First-principles data

DFT (PBE) run on CoGeIrSi, (100) thin film, roughly 14 angstroms thick, using the ordered phase's crystallographic axes, outermost germanium atoms replaced by tantalum finished: work function = 4.1 eV
DFT (PBEsol) run on WC-type tantalum nitride, (11-20) surface plane, 8.8 Å thick finished: density of states within about 0.2 eV of the Fermi level = 0.507 states/eV per atom
HSE06@PBE run on Y3LuO6 in R3 finished: computed band gap = 6.3 eV
hybrid DFT (HSE06) run on ordered Cd0.75Zn0.25Se in P3m1, no. 156, As_{Se} (site 1 of 4), 25% As doping finished: computed gap between filled and empty levels = 0.000 eV